PBEsol gives a (101̄1)-oriented NbRu₃RhGa₃ surface in R3̄m a surface formation energy of 2.09 J m⁻². r²SCAN+rVV10 predicts that a (001)-oriented Zn₂AsI surface in Pmmn has a surface formation energy of 0.12 J m⁻². r2SCAN gives a (101̄0)-oriented W₂ReC₃ surface in P6₃/mmc a surface formation energy of 3.43 J m⁻². In experiments on Ge (Fd-3m), the surface energy is 1.06 J/m² ({111} implied). r2SCAN predicts that a (112̄4)-oriented 4H-Ge surface in P6₃/mmc has a surface formation energy of 1.13 J m⁻². r2SCAN gives a (0001)-oriented K₃Sr₂P surface in P3̄m1 a surface formation energy of 0.12 J m⁻². r2SCAN gives a (010)-oriented Al₃Si₂ surface in Pmma a surface formation energy of 1.10 J m⁻². r2SCAN predicts that a (102)-oriented ordered Ta₀.₅Nb₀.₅N surface in Pm has a surface formation energy of 2.98 J m⁻². r2SCAN gives a (310)-oriented Fe₅Al₃ surface in Im3̄m a surface formation energy of 2.09 J m⁻². r2SCAN predicts that a (011̄2)-oriented BaLaNb₂O₃N₃ surface in R3 has a surface formation energy of 1.22 J m⁻². r2SCAN predicts that a (100)-oriented Cu₂ZnSiSe₂S₂ surface in C2 (remark: may be polar) has a surface formation energy of 1.13 J m⁻². r2SCAN gives a (001)-oriented ScGeO surface in P4/nmm a surface formation energy of 1.06 J m⁻². PBEsol gives the (20-23) surface of Ti5PS4 in P-6m2 a surface formation energy of 1.80 J m⁻². r2SCAN predicts that a (202̄1)-oriented ScZrTc₄ surface in P6₃mc has a surface formation energy of 2.60 J m⁻². r2SCAN gives a (110)-oriented LuBO₃ surface in Cmcm a surface formation energy of 0.82 J m⁻². r²SCAN+rVV10 predicts that a (010)-oriented CdGa₄As₂Se₄ surface in C222 has a surface formation energy of 0.60 J m⁻². r²SCAN+rVV10 predicts that the (102) surface of Sn2Se3 in Pnma has a surface formation energy of 0.29 J m⁻². r2SCAN predicts that a (110)-oriented BaGa₂SiS₆ surface in P1 has a surface formation energy of 0.46 J m⁻². r2SCAN gives the (11-23) surface of GaAlN2 in R3m (remark: may be polar) a surface formation energy of 2.81 J m⁻². r2SCAN gives the (0001) surface of NaLiYScSeS3 in R-3m a surface formation energy of 0.37 J m⁻². r2SCAN predicts that a (001)-oriented Ca₂GeO₄ surface in Pbca has a surface formation energy of 0.93 J m⁻². r2SCAN gives the (10-11) surface of InGaTeO6 in P312 (remark: may be polar) a surface formation energy of 1.39 J m⁻². r2SCAN predicts that a (110)-oriented HgGa₂SiP₄ surface in I4̄2m has a surface formation energy of 0.81 J m⁻². r2SCAN predicts that a (051)-oriented TaPt₂ surface in Immm has a surface formation energy of 2.52 J m⁻². r2SCAN predicts that a (010)-oriented fergusonite LaNbO₄ surface has a surface formation energy of 0.70 J m⁻². r2SCAN gives a (0001)-oriented Sc₂SbI₂ surface in P3̄m1 a surface formation energy of 0.03 J m⁻². r2SCAN predicts that a (211)-oriented CaNi₃B surface in Pm3̄m has a surface formation energy of 1.49 J m⁻². r²SCAN+rVV10 predicts that a (101̄0)-oriented ordered Sn₀.₅Si₀.₅F₃ surface in R3̄m (remark: perhaps lowered by a distortion) has a surface formation energy of 0.35 J m⁻². r2SCAN gives a (101̄1)-oriented LiCoPd₂Be₁₄ surface in P3m1 (no spin) a surface formation energy of 2.14 J m⁻². r²SCAN+rVV10 predicts that a (001)-oriented chalcopyrite TlAgTe₂ surface has a surface formation energy of 0.37 J m⁻². r²SCAN+rVV10 predicts that a (112̄0)-oriented BaHfSe₃ surface in P6₃/mmc has a surface formation energy of 0.45 J m⁻². r2SCAN gives a (010)-oriented GdAlNb₂O₆ surface in Ima2 (remark: may be polar) a surface formation energy of 1.38 J m⁻². r2SCAN gives a (112)-oriented La₂ZnSnO₆ surface in P2₁/c a surface formation energy of 1.18 J m⁻².